Within SCAN, baddeleyite titanium dioxide (remark: doubtful: it includes the strain energy of another functional's geometry) is found to have a formation energy of -3.38 eV/atom. Experimentally, TiO2 (phase not stated) has a formation enthalpy of -944.7 kJ/mol (298 K).
B₂O₇Sc₂Sr (R32) was studied in PBEsol, where its formation energy equals -3.02 eV/atom.
Within PBEsol, Hf₂KO₆Sc (I-42m) is found to have a formation energy of -3.15 eV/atom.
Within PBEsol, Bi₄O₄SeTe (Cmmm) is found to have a formation energy of -1.01 eV/atom.
Within SevenNet-l3i5 (machine-learned potential), ClO₄Tl (F-43m) is found to have a formation energy of -0.25 eV/atom. Experimentally, ClO4Tl (orthorhombic, Pnma) has a formation enthalpy of -138 kJ/mol (298 K).
CdHgI₄ (P-4m2) was studied in r2SCAN+rVV10, where its formation energy equals -0.76 eV/atom.
CaO₆Pb₂Sr (P4/mmm) was studied in r2SCAN (remark: doubtful: it includes the strain energy of another functional's geometry), where its formation energy equals -1.77 eV/atom.
Within PBE, AsBaCa (I4/mmm) is found to have a formation energy of -0.75 eV/atom.
PbSiGe2 (P-4m2) was studied in r2SCAN, where its formation energy equals 0.20 eV/atom.
A15 Nb₃Si (Pm-3n) was studied in PBEsol (remark: doubtful: it includes the strain energy of another functional's geometry), where its formation energy equals -0.42 eV/atom.
Within LAK, Cd6S5Te (P3m1) (remark: doubtful: it includes the strain energy of another functional's geometry) is found to have a formation energy of -0.84 eV/atom.
CuORb (I4/mmm) (initial space group I4/m) was studied in revPBE+D3(BJ), where its formation energy equals -0.87 eV/atom.
RbNaPb2Cl6 (P4/mmm) was studied in LDA, where its formation energy equals -1.44 eV/atom.
Within MACE-MPA-0 (machine-learned potential), CuPtTi₂ (P4mm) is found to have a formation energy of -0.50 eV/atom.
FeIr (R-3m) was studied in MACE-MPA-0 (machine-learned potential), where its formation energy equals 0.00 eV/atom.
Within SCAN, Nb₂Ru₅Ti₃ (P2/m) (remark: doubtful: it includes the strain energy of another functional's geometry) is found to have a formation energy of -0.63 eV/atom.